DFT results

TiSiN2O in Cm
functional: DFT (PBEsol)
mass density: 3.062 g/cm³
mean nearest-neighbour distance: 1.722 Å
lattice constant a: 5.313 Å
cell parameter along the b axis: 9.570 Å
lattice constant c: 5.195 Å
angle β between the conventional lattice vectors a and c: 99.87 deg

ordered NbMoSe3Te0.5S0.5 in P3m1
functional: PBE+D3(BJ)
mass density: 6.810 g/cm³
mean nearest-neighbour distance: 2.554 Å
lattice constant a: 3.349 Å
lattice constant c: 25.39 Å
mean Te–neighbor distance (3 nearest neighbors): 2.775 Å
mean S–neighbor distance (3 nearest neighbors): 2.459 Å

Fe6AsP2 in P-6
functional: DFT (PBE)
mass density: 7.521 g/cm³
mean nearest-neighbour distance: 2.296 Å
lattice constant a: 5.946 Å
lattice constant c: 3.404 Å
mean P–neighbor distance (9 nearest neighbors): 2.324 Å
mean As–neighbor distance (9 nearest neighbors): 2.488 Å

MnCr2O4 in Fd-3m
functional: DFT (PBEsol)
remark: not the ground state
mass density: 4.962 g/cm³
mean nearest-neighbour distance: 2.001 Å
lattice constant a: 8.419 Å
mean Mn–neighbor distance (4 nearest neighbors): 2.021 Å
experimental value: density 4.97 g/cm³ (cubic, 293 K), a = 8.437 Å (cubic spinel, 298 K)

Co2Mo3Si3 in Cmcm
functional: DFT (PBE)
mass density: 7.748 g/cm³
mean nearest-neighbour distance: 2.333 Å
lattice constant a: 3.626 Å
cell parameter along the b axis: 9.601 Å
lattice constant c: 12.06 Å
mean Mo–neighbor distance (15 nearest neighbors): 2.860 Å

ordered AlSb0.25As0.75 in P-43m
functional: DFT (PBE)
mass density: 3.753 g/cm³
mean nearest-neighbour distance: 2.523 Å
lattice constant a: 5.859 Å
mean Sb–neighbor distance (4 nearest neighbors): 2.629 Å
mean As–neighbor distance (4 nearest neighbors): 2.508 Å

OsCo2 in C2/c
functional: DFT (PBEsol)
mass density: 15.16 g/cm³
mean nearest-neighbour distance: 2.467 Å
lattice constant a: 7.556 Å
cell parameter along the b axis: 4.375 Å
lattice constant c: 4.861 Å
angle β between the conventional lattice vectors a and c: 122.8 deg

Au5AgLi2 in C222
functional: DFT (LDA)
mass density: 14.80 g/cm³
mean nearest-neighbour distance: 2.759 Å
lattice constant a: 5.527 Å
cell parameter along the b axis: 8.130 Å
lattice constant c: 5.525 Å
mean Ag–neighbor distance (12 nearest neighbors): 2.802 Å

Hf3Sn2GeSi2O16 in Pmm2
functional: DFT (PBEsol)
mass density: 7.411 g/cm³
mean nearest-neighbour distance: 1.888 Å
lattice constant a: 6.523 Å
cell parameter along the b axis: 6.534 Å
lattice constant c: 6.086 Å
mean Ge–neighbor distance (6 nearest neighbors): 1.950 Å

Ru3Os in Imm2
functional: DFT (PBE)
mass density: 14.75 g/cm³
mean nearest-neighbour distance: 2.662 Å
lattice constant a: 2.729 Å
cell parameter along the b axis: 8.611 Å
lattice constant c: 4.728 Å
mean Os–neighbor distance (12 nearest neighbors): 2.698 Å

Cd2Hg2Zn4P4BrCl3 in Fmm2
functional: DFT (PBEsol)
mass density: 5.048 g/cm³
mean nearest-neighbour distance: 2.401 Å
lattice constant a: 8.156 Å
cell parameter along the b axis: 17.34 Å
lattice constant c: 11.14 Å
mean Br–neighbor distance (2 nearest neighbors): 2.614 Å

PdAg3Co4 in R-3m
functional: DFT (PBEsol)
mass density: 10.27 g/cm³
mean nearest-neighbour distance: 2.665 Å
lattice constant a: 5.330 Å
lattice constant c: 13.12 Å
mean Ag–neighbor distance (12 nearest neighbors): 2.670 Å
mean Pd–neighbor distance (12 nearest neighbors): 2.670 Å

SnSi5Ge3C3 in Pm
functional: DFT (PBEsol)
mass density: 4.379 g/cm³
mean nearest-neighbour distance: 2.057 Å
lattice constant a: 6.149 Å
cell parameter along the b axis: 3.588 Å
lattice constant c: 9.122 Å
angle β between the conventional lattice vectors a and c: 104.8 deg

AuAg3 in P-3m1
functional: DFT (LDA)
mass density: 13.38 g/cm³
mean nearest-neighbour distance: 2.825 Å
lattice constant a: 2.837 Å
lattice constant c: 9.269 Å
mean Au–neighbor distance (12 nearest neighbors): 2.845 Å
mean Ag–neighbor distance (12 nearest neighbors): 2.834 Å

ScAlN2 in P4/mmm
functional: DFT (PBEsol)
mass density: 4.180 g/cm³
mean nearest-neighbour distance: 2.146 Å
mean Sc–neighbor distance (6 nearest neighbors): 2.149 Å
mean Al–neighbor distance (6 nearest neighbors): 2.149 Å

VTiHf2O8 in P-1
functional: DFT (PBEsol)
mass density: 7.210 g/cm³
mean nearest-neighbour distance: 1.950 Å
lattice constant a: 4.713 Å
cell parameter along the b axis: 5.564 Å
lattice constant c: 5.583 Å
mean Ti–neighbor distance (6 nearest neighbors): 1.970 Å

MgZnGeO4 in Imma
functional: DFT (PBEsol)
mass density: 5.071 g/cm³
mean nearest-neighbour distance: 1.937 Å
lattice constant a: 5.876 Å
cell parameter along the b axis: 5.894 Å
lattice constant c: 8.560 Å
mean Mg–neighbor distance (4 nearest neighbors): 1.988 Å

AuCo3 in Pm-3m
functional: DFT (PBEsol)
mass density: 12.85 g/cm³
mean nearest-neighbour distance: 2.575 Å
lattice constant a: 3.642 Å
mean Au–neighbor distance (12 nearest neighbors): 2.575 Å
mean Co–neighbor distance (12 nearest neighbors): 2.575 Å

Co3Ti3Si2Ge in P-6
functional: DFT (PBEsol)
mass density: 6.459 g/cm³
mean nearest-neighbour distance: 2.398 Å
lattice constant a: 6.025 Å
lattice constant c: 3.674 Å
mean Ge–neighbor distance (9 nearest neighbors): 2.515 Å
mean Si–neighbor distance (9 nearest neighbors): 2.444 Å

MgLi2C2O6 in R-3
functional: DFT (PBE)
mass density: 2.471 g/cm³
mean nearest-neighbour distance: 1.492 Å
lattice constant a: 4.761 Å
lattice constant c: 16.25 Å

Cs2TeBr5Cl in I4mm
functional: DFT (PBEsol)
mass density: 4.353 g/cm³
mean nearest-neighbour distance: 2.919 Å
lattice constant a: 7.638 Å
lattice constant c: 10.83 Å
average nearest-neighbor distance for chlorine atoms: 2.548 Å
average nearest-neighbor distance for bromine atoms: 2.707 Å

ordered Al0.25Ga0.75N in P-43m
functional: DFT (PBE)
mass density: 5.284 g/cm³
mean nearest-neighbour distance: 1.931 Å
lattice constant a: 4.511 Å
mean Ga–neighbor distance (4 nearest neighbors): 1.969 Å
mean Al–neighbor distance (4 nearest neighbors): 1.908 Å

Ga3BAs4 in P-43m
functional: DFT (PBE)
mass density: 5.139 g/cm³
mean nearest-neighbour distance: 2.285 Å
lattice constant a: 5.517 Å
mean B–neighbor distance (4 nearest neighbors): 2.176 Å
mean Ga–neighbor distance (4 nearest neighbors): 2.468 Å

ZrTiGe2O8 in Immm
functional: DFT (PBEsol)
mass density: 5.420 g/cm³
mean nearest-neighbour distance: 1.930 Å
lattice constant a: 5.946 Å
cell parameter along the b axis: 6.461 Å
lattice constant c: 6.576 Å
mean Ti–neighbor distance (6 nearest neighbors): 1.964 Å

Zr2VW3Si3 in Amm2
functional: DFT (r2SCAN)
mass density: 10.10 g/cm³
mean nearest-neighbour distance: 2.569 Å
lattice constant a: 3.380 Å
cell parameter along the b axis: 12.05 Å
lattice constant c: 7.014 Å
mean Zr–neighbor distance (11 nearest neighbors): 2.888 Å

ordered Zn0.5Cd0.5Te in P4/mmm
functional: DFT (r2SCAN)
mass density: 6.904 g/cm³
mean nearest-neighbour distance: 2.955 Å
mean Cd–neighbor distance (6 nearest neighbors): 2.964 Å
mean Zn–neighbor distance (6 nearest neighbors): 2.964 Å

ordered Al2As0.25P0.75Bi in R3m
functional: DFT (PBE)
mass density: 4.715 g/cm³
mean nearest-neighbour distance: 2.502 Å
lattice constant a: 8.444 Å
lattice constant c: 20.87 Å
mean As–neighbor distance (4 nearest neighbors): 2.548 Å
mean P–neighbor distance (4 nearest neighbors): 2.485 Å

YScAlN3 in P2/m
functional: DFT (PBEsol)
mass density: 4.965 g/cm³
mean nearest-neighbour distance: 2.203 Å
lattice constant a: 5.517 Å
cell parameter along the b axis: 3.188 Å
lattice constant c: 7.714 Å
angle β between the conventional lattice vectors a and c: 90.11 deg

ScLuYLaO6 in R3
functional: DFT (r2SCAN)
mass density: 5.680 g/cm³
mean nearest-neighbour distance: 2.176 Å
lattice constant a: 5.679 Å
lattice constant c: 17.07 Å
mean Y–neighbor distance (6 nearest neighbors): 2.289 Å
mean La–neighbor distance (6 nearest neighbors): 2.448 Å

ordered LiSe0.5S0.5 in P6_3mc
functional: DFT (r2SCAN)
mass density: 2.917 g/cm³
mean nearest-neighbour distance: 2.463 Å
lattice constant a: 4.073 Å
lattice constant c: 9.897 Å
average nearest-neighbor distance for sulfur atoms: 2.290 Å
average nearest-neighbor distance for selenium atoms: 2.290 Å

Rb2Au2ICl5 in P1
functional: DFT (r2SCAN)
mass density: 4.581 g/cm³
mean nearest-neighbour distance: 2.571 Å
lattice constant a: 7.139 Å
cell parameter along the b axis: 7.200 Å
lattice constant c: 7.974 Å
average nearest-neighbor distance for iodine atoms: 2.668 Å

Ta3Ti in Fm-3m
functional: DFT (PBE)
mass density: 13.63 g/cm³
mean nearest-neighbour distance: 2.859 Å
lattice constant a: 6.602 Å
mean Ta–neighbor distance (8 nearest neighbors): 2.859 Å
mean Ti–neighbor distance (8 nearest neighbors): 2.859 Å